DFT results

CdZnSi2O6 (R3, #146) / DFT-PBEsol / enthalpy of formation: -2.18 eV atom⁻¹
HfTa2C3 (Immm) / LDA+SOC (remark: doubtful: it includes the strain energy of another functional's geometry) / enthalpy of formation: -0.82 eV atom⁻¹
Ga2Se3 (P6122) / DFT-PBE (remark: doubtful: it includes the strain energy of another functional's geometry) / enthalpy of formation: -0.55 eV atom⁻¹; vs observed: Ga2Se3 (cubic, F-43m): formation enthalpy -408.8 kJ/mol (298 K)
PtNiGeSi (P21/m) / AM05 (remark: doubtful: it includes the strain energy of another functional's geometry) / enthalpy of formation: -0.56 eV atom⁻¹